First-principles data

According to r²SCAN+rVV10 shifted to the HSE06 gap, CdKSeF [P63mc, #186] has a real part of the refractive index at 589 nm with the electric field perpendicular to c of 2.25 and an index of refraction for c-polarized light (589 nm) of 1.83. At the r²SCAN+rVV10 shifted to the HSE06 gap level, C4H6AgN3O3S [P-1, #2] shows a refractive index at 589 nm in a direction 54° from the a axis of 1.60, a n at 589 nm along the indicatrix axis 16° from the crystallographic c axis of 1.91 and a RI at 589 nm (vibration direction 23° from b) of 1.94. At the r²SCAN+rVV10 shifted to the HSE06 gap level, C13H10Cl5NO [P-1, #2] shows a refractive index at 589 nm in a direction 19° from the a axis of 1.65, a RI at 589 nm (vibration direction 54° from b) of 1.90 and a n at 589 nm along the indicatrix axis 37° from the crystallographic c axis of 1.99. At the r²SCAN+U shifted to the HSE06 gap level, NaMgCrCl6 [P-31c] shows a real part of the refractive index at 589 nm with the electric field perpendicular to c of 1.82 and an index of refraction for c-polarized light (589 nm) of 1.79. At the r²SCAN+U+rVV10 shifted to the HSE06 gap level, KFe2Br8 [C2/m] shows an a-axis refractive index at 589 nm of 1.81, a real part of the refractive index for E ∥ b at 589 nm of 1.95 and a refractive index n for 589 nm light polarised normal to (001) of 2.54. At the r²SCAN+rVV10 shifted to the HSE06 gap level, C14H11F6N2OP [P-1] shows a RI at 589 nm (vibration direction 42° from b) of 1.48, a n at 589 nm along the indicatrix axis 38° from the crystallographic c axis of 1.90 and a refractive index nearly perpendicular to (100) at a wavelength of 589 nm of 2.36. According to r²SCAN shifted to the HSE06 gap, YCs3F7 [Cm, #8] has a n at 589 nm along the indicatrix axis 24° from the crystallographic c axis of 1.47, a refractive index at 589 nm in a direction 66° from the a axis of 1.50 and a real part of the refractive index for E ∥ b at 589 nm of 1.59. At the r²SCAN shifted to the HSE06 gap level, NaGa(SO4)2 [C2/m] shows a refractive index at 589 nm in a direction 19° from the a axis of 1.61, a real part of the refractive index for E ∥ b at 589 nm of 1.61 and a n at 589 nm along the indicatrix axis 17° from the crystallographic c axis of 1.63. According to r²SCAN+rVV10 shifted to the HSE06 gap, LiHCl2 [Cm, #8] has a real part of the refractive index for E ∥ b at 589 nm of 1.56, a refractive index nearly perpendicular to (100) at a wavelength of 589 nm of 1.57 and a n at 589 nm along the indicatrix axis 4° from the crystallographic c axis of 1.73. At the r²SCAN shifted to the HSE06 gap level, N3H12Ga2P3O12 [C2/c, #15] shows a n at 589 nm along the indicatrix axis 9° from the crystallographic c axis of 1.59, a refractive index nearly perpendicular to (100) at a wavelength of 589 nm of 1.60 and a real part of the refractive index for E ∥ b at 589 nm of 1.61. According to r²SCAN+rVV10 shifted to the HSE06 gap, BaGd2Te4 [Pnma] has an a-axis refractive index at 589 nm of 3.20, a real part of the refractive index for E ∥ b at 589 nm of 3.35 and an index of refraction for c-polarized light (589 nm) of 3.30. At the r²SCAN+rVV10 shifted to the HSE06 gap level, ThPbK2S4 [P2/m, #10] shows a refractive index n for 589 nm light polarised normal to (001) of 2.32, a real part of the refractive index for E ∥ b at 589 nm of 2.53 and an a-axis refractive index at 589 nm of 2.59. At the r²SCAN+rVV10 shifted to the HSE06 gap level, C6H10CuLi2O11 [P-1, #2] shows an index of refraction for 589 nm light polarized perpendicular to the bc-plane of 1.44, a RI at 589 nm (vibration direction 15° from b) of 1.58 and a n at 589 nm along the indicatrix axis 26° from the crystallographic c axis of 1.65. According to r²SCAN shifted to the HSE06 gap, CdRb2CsH5 [I4/mcm, #140] has a real part of the refractive index at 589 nm with the electric field perpendicular to c of 1.76 and an index of refraction for c-polarized light (589 nm) of 1.78. According to r²SCAN shifted to the HSE06 gap, RaAlBO3F2 [P63/m, #176] has a real part of the refractive index at 589 nm with the electric field perpendicular to c of 1.65 and an index of refraction for c-polarized light (589 nm) of 1.61. At the r²SCAN+rVV10 shifted to the HSE06 gap level, C4H6O6 [P-1, #2] shows a refractive index at 589 nm in a direction 38° from the a axis of 1.54, a n at 589 nm along the indicatrix axis 41° from the crystallographic c axis of 1.66 and a RI at 589 nm (vibration direction 43° from b) of 1.67.